r2SCAN+rVV10 gives a free-standing (111) film of 5 cation layers cut from polar orthorhombic (Pca21) HfO2 (polar axis c, bare) (remark: not checked against measurements) an average bond length in cation layer 1 from the positive polar surface of 2.104 Å, an average bond length in cation layer 2 from the positive polar surface of 2.121 Å, an average bond length in cation layer 3 from the positive polar surface of 2.123 Å, an average bond length in cation layer 4 from the positive polar surface of 2.124 Å and an average bond length in cation layer 5 from the positive polar surface of 2.106 Å. RPBE//rev-vdW-DF2 gives loss of a C atom from CCC* to the Ir(211) surface, leaving C2* + C* (remark: not checked against measurements) a ΔE_rxn (species adsorbed separately) of -0.74 eV. HSE06 on r2SCAN+rVV10 geometries predicts that a free-standing (1̄01) slab of monoclinic (P21/c) Hf₀.₅Zr₀.₅O₂ with 8 cation layers (hafnium planes alternating with zirconium planes, each surface carrying 1 NH in place of 1 O per 35 Å² cell) (remark: not checked against measurements) has a surface formation energy (mean of both faces, relative to the crystal and free NH3 and H2O at 0 K) of 1.82 J/m², a formation energy relative to bulk monoclinic P21/c and gas-phase NH₃ and H₂O at 0 K of 498.0 meV per cation and a ΔE per O → NH substitution vs. the bare slab (NH₃ in, H₂O out, negative if favorable) of 0.899 eV. harmonic transition-state theory on optB88-vdW//rev-vdW-DF2 predicts that the dissociation step *SiBr₃CH₃ → *SiBr₃ + *CH₃ on the (110) facet of W (remark: the same calculation in rev-vdW-DF2 missed its lab check on barriers; the path may rise further; only an estimate, as no saddle converged; further bonds break past the saddle) has a log10(kf/s⁻¹) at 200 °C of 11.4, a log10(kf/s⁻¹) at 300 °C of 11.6, a log10(kf/s⁻¹) at 400 °C of 11.8, a log10 of the reverse rate constant in s⁻¹ at 300 °C, per site at unit coverages of -2.2 and a base-10 logarithm of the reactive sticking coefficient at 300 °C of 0.0. HSE06 on r2SCAN+rVV10 geometries predicts that In-substituted wurtzite AlN (8.33% cation-site substitution) (biaxially strained (+1%) (0001) film, single Al₄₄In₄N₄₈ SQS, coherent polarization reversal through the layered hexagonal phase) has a calculated band-gap energy (at the transition state) of 4.18 eV. DFT-r2SCAN predicts that Ge-doped 3C-SiC (F-43m, 4.5×10²⁰ cm⁻³, 0.926% of Si sites substituted) (non-SOC calculation, ordered array of neutral impurities, host at its undoped r2SCAN lattice constants) (remark: not checked against measurements) has a CB velocity ratio (doped/undoped, corrected for zone folding, at the EF expected for 1 e⁻ per dopant) of 1, a spectral weight retained by the unfolded CB at the energy that one electron per dopant would fill it to of 100 %, a germanium admixture in the conduction band at the level reached if each dopant gave one electron of 0.7 % and a wavefunction weight of the undoped conduction band on the replaced atom, at the nominal Fermi level for one electron per impurity atom of 0.6 %. HSE06 (relaxed in HSE06) gives interstitial H in amorphous In-Ga-Zn oxide (In:Ga:Zn = 1:1:4) (remark: a learned potential made the glass; not checked against measurements; leaves out levels buried in the valence band; some of its traps are shallow in r2SCAN, and may ionise in a larger cell) a standard deviation over sites of the filled Kohn-Sham defect level (charge -1, as a hydroxyl beside two trapped electrons) of 0.45 eV. r2SCAN+rVV10//rev-vdW-DF2 gives adsorbed layer of Si atoms on Co(0001) (slab cell with a surface area of 0.85 nm²) (remark: not checked against measurements) an adsorbate formation energy averaged over the layer, 1.2 nm⁻², with chemical potentials set by SiH₄(g) and H₂(g) of -0.19 eV.